Calculated properties

Ba9SrCa2 in P4/mmm
functional: r²SCAN
computed E_gap: 0.00 eV